Compound; Functional; Remark; Contact potential difference (CPD) [eV]
P-62m TaN(11-20) on Fm-3m TiC(100); r2SCAN+rVV10; -; 0.44
Fm-3m Al(100) on P-62m TaN(11-20); r2SCAN+rVV10; -; -0.73
P63/mmc Ru2B3(10-12) on P42/mnm TaO2(110); r2SCAN+rVV10; the work of separation missed its lab check; 0.97
TiW(100) [bcc (100)] grown on TiSi2(010) [Cmcm]; r2SCAN+rVV10; the work of separation and contact potential missed their lab checks; -1.06
NiSi(001) grown on NiAs(10-11); r2SCAN+rVV10; the work of separation and contact potential missed their lab checks; -0.35
Fm-3m NiSi2(111) on Fd-3m LaNi2(111); r2SCAN+rVV10; -; 1.62
LiGa(111) grown on YNi2(111); r2SCAN+rVV10; the work of separation and contact potential missed their lab checks; -0.34
Im-3m Cr(100) on P42/mnm V8N(100); r2SCAN+rVV10; the work of separation and contact potential missed their lab checks; -0.78